Simulation summary

rhombohedral HfTa₄C₅ in #166, substitutional zirconium on the hafnium site, site fraction 1/4; r2SCAN+D3(BJ); density of states within about 0.4 eV of the Fermi energy 0.274 states/eV per atom
orthorhombic ZrV₂Si₆ in #21; PW91; density of states within about 0.4 eV of the Fermi energy 0.357 states/eV per atom
hexagonal Pt₂B in #194, substitutional iridium on the platinum site, 25% Ir-doped; DFT-LDA; density of states within about 0.4 eV of the Fermi energy 0.504 states/eV per atom
face-centered cubic Au, substitutional cobalt dopant, 12.5% Co-doped; WC; density of states within about 0.4 eV of the Fermi energy 0.678 states/eV per atom; spin polarisation near the Fermi level -51.33 %; cell spin magnetic moment 1.7 μ_B; maximum local spin moment 1.810 μ_B
WHf3Se8 in Pmm2, P substituting for Se (site 4 of 4), 1 in 16; r2SCAN meta-GGA; density of states within about 0.4 eV of the Fermi energy 0.361 states/eV per atom
NbW₂S₆, nanosheet; DFT (PBEsol); density of states within about 0.4 eV of the Fermi energy 0.335 states/eV per atom
monoclinic ordered W₀.₅Mo₀.₅P₁.₅As₀.₅ in #8, neutral molybdenum vacancy, periodic cell with 36 atoms; r2SCAN meta-GGA; density of states within about 0.4 eV of the Fermi energy 0.222 states/eV per atom
MgCuO2 in I41/amd, neutral H interstitial, 32-atom cell; DFT (PBE); density of states within about 0.4 eV of the Fermi energy 0.294 states/eV per atom
rhombohedral Co₆PdPtSi₈ in #146; DFT (PBEsol); density of states within about 0.4 eV of the Fermi energy 0.351 states/eV per atom; ΔH_mix relative to Co₃PtSi₄ (R3) and Co₃PdSi₄ (R3) -0.332 meV atom⁻¹
PtAu3Bi2Sn2 in P3m1; DFT (PBE); density of states within about 0.4 eV of the Fermi energy 0.421 states/eV per atom
WMo3N4 in P-3m1, Ti substituting for W, 1 in 4; DFT (PBEsol); density of states within about 0.4 eV of the Fermi energy 0.398 states/eV per atom
hexagonal Ba₅Al₅Pb in #187; DFT (PBEsol); density of states within about 0.4 eV of the Fermi energy 0.510 states/eV per atom
orthorhombic Ti₃Co₂NiSi₃ in #38, substitutional magnesium on the titanium site (15-fold site), site fraction 1/12; DFT (PBE); density of states within about 0.4 eV of the Fermi energy 0.736 states/eV per atom
hexagonal Nb₂MoN₃ in #187, substitutional tantalum on the niobium site, site fraction 1/8; DFT (PBEsol); density of states within about 0.4 eV of the Fermi energy 0.313 states/eV per atom
hexagonal CaHgAs in #189; DFT (PBEsol); density of states within about 0.4 eV of the Fermi energy 0.385 states/eV per atom
Au5CuSn6 in P-3m1, neutral Sn vacancy (site 1 of 3), 36-atom cell; r2SCAN meta-GGA; density of states within about 0.4 eV of the Fermi energy 0.341 states/eV per atom
tetragonal Fe in #139, substitutional platinum dopant, site fraction 1/32; DFT (PBE); density of states within about 0.4 eV of the Fermi energy 1.306 states/eV per atom; spin polarisation near the Fermi level 2.12 %; cell spin magnetic moment 2.297 μ_B; maximum local spin moment 1.815 μ_B
cubic Ag₃Pd in #221, neutral silver vacancy, periodic cell with 32 atoms; DFT (PBE); density of states within about 0.4 eV of the Fermi energy 0.296 states/eV per atom
tetragonal WSi₂ in #139, biaxially strained by -1.2% in the (001) plane; TPSS; density of states within about 0.4 eV of the Fermi energy 0.136 states/eV per atom
hexagonal TaC in #186, substitutional gallium on the tantalum site (site 2 of 2), site fraction 1/16; DFT (PBEsol); density of states within about 0.4 eV of the Fermi energy 0.424 states/eV per atom
tetragonal HfAl in #123; DFT (PBE); density of states within about 0.4 eV of the Fermi energy 0.727 states/eV per atom
orthorhombic Al₂NP in #21, with +0.8% equibiaxial strain parallel to (110) in the ordered crystal's frame; PBE+D3(BJ) (remark: doubtful); density of states within about 0.4 eV of the Fermi energy 0.081 states/eV per atom
CuRh2O4 in Fd-3m; DFT (PBE) (remark: doubtful); density of states within about 0.4 eV of the Fermi energy 0.638 states/eV per atom; spin polarisation near the Fermi level -29.36 %
orthorhombic Ba₇Ga₄As₉ in #59, neutral barium vacancy (7-fold site), periodic cell with 40 atoms; AM05; density of states within about 0.4 eV of the Fermi energy 0.255 states/eV per atom
tetragonal Sc₃V₃Tl₂C₂ in #115, substitutional gold on the thallium site (next to 8 Sc and 4 V), 12.5% Au-doped; DFT (PBE); density of states within about 0.4 eV of the Fermi energy 0.621 states/eV per atom; spin polarisation near the Fermi level 7.81 %; cell spin magnetic moment 12.31 μ_B; maximum local spin moment 1.088 μ_B
orthorhombic La₂BC₃ in #38; r2SCAN meta-GGA; density of states within about 0.4 eV of the Fermi energy 0.231 states/eV per atom
trigonal TiMoS₂Te₂ in #156; r2SCAN meta-GGA; density of states within about 0.4 eV of the Fermi energy 0.360 states/eV per atom
HfSn₂Te₂S₃Se, nanosheet; DFT (PBE); density of states within about 0.4 eV of the Fermi energy 0.223 states/eV per atom; alloy formation energy referenced to the corresponding HfSn₂S₅Se and HfSn₂Te₅Se sheets 24.32 meV atom⁻¹
hexagonal ordered Ta₀.₅Nb₀.₅STe in #187, neutral tellurium vacancy, periodic cell with 24 atoms; DFT (PBE) (remark: doubtful); density of states within about 0.4 eV of the Fermi energy 0.641 states/eV per atom
TiNiCuZn in P4mm; MS2; density of states within about 0.4 eV of the Fermi energy 0.699 states/eV per atom
WGeSi in I4mm, Cu substituting for Si, 1 in 9; DFT (PBEsol); density of states within about 0.4 eV of the Fermi energy 0.294 states/eV per atom
tetragonal SrYCoO₄ in #107, substitutional barium on the strontium site, site fraction 1/5; DFT (PBE); density of states within about 0.4 eV of the Fermi energy 0.286 states/eV per atom